crystal	symmetry	case	method	remark	result
BaCdSb₂Zn	Pnma, orthorhombic	temperature: 300	derived from AMSET without the carriers' screening of phonons (r²SCAN's bands fitted to HSE06's, with spin-orbit coupling), and from the phonons' Boltzmann equation (r²SCAN+rVV10)	-	peak figure of merit with electrons at 600 K for the lattice scaled from 300 K 1.33
KNbS₂	P2₁/m, monoclinic	-	r²SCAN+rVV10	the magnetic order is undecided	largest atomic moment 0.14 μB; magnetisation 0.00 T; size of the spin polarisation at Fermi level 0.00 %; lead of parallel spins over the best other order -3 meV per magnetic atom
B3 magnesium sulfide	-	-	ensemble Monte Carlo (on r²SCAN's valleys corrected by HSE06)	-	drift velocity of electrons at 100 kV/cm 1.33 10⁷ cm/s
Mg5Al14Si5P24	P1	-	PBEsol	-	net magnetic moment 0.0 μB per atom
BiSb2Te4	R-3m	-	vdW-DF-cx	-	volume 32 Å³ per atom
B₄F₄H₁₆P₄	Cm, monoclinic	-	r²SCAN+rVV10	-	bulk modulus 12 GPa
BiNaSeTe	R3m, rhombohedral	temperature: 300	r²SCAN+rVV10	-	lattice thermal conductivity along c at 300 K by the Boltzmann equation in r2SCAN 0.85 W/(m K)
Al₅HfSiZr	Pmma, orthorhombic	(114) slab	r2SCAN	-	work function 4.2 eV
B₂C₁₂Cs	P6/m, hexagonal	(0001) slab	r2SCAN	perhaps lowered by a distortion	surface energy 0.3 J/m²
GaO	I4/mmm	(213) surface	r2SCAN	-	surface energy 0.8 J/m²
tantalum dioxide (TaO₂)	Pca2₁, orthorhombic	non-spin-polarized	r2SCAN	-	formation energy -2.7 eV per atom
Ga₂YZn	Cmcm, orthorhombic	(131) slab	r2SCAN	-	surface energy 1.1 J/m²
Be₁₅LiPd₂	P6̄m2, hexagonal	-	r2SCAN	-	logarithmic mean energy of the phonons that couple in r2SCAN 45.2 meV; product of λ and the phonons' mean square energy in r2SCAN 885 meV²
TaZn2Ga	P4/mmm	-	r2SCAN	-	width of the hyperbolic range of photon energy 0.00 eV; chroma C* 5; lightness L* 74; redness a* -3; yellowness b* -4; least plasma energy over polarisations 5.17 eV
Hg₃O₁₂SrTi₄	P6₃/mcm, hexagonal	-	G0W0@r²SCAN	-	theoretical excess of the least direct gap over the band gap by G0W0, before the exciton 0.19 eV
Bi4Te3S3	R3m	-	HSE06+D3	-	net magnetic moment 0.0 μB per atom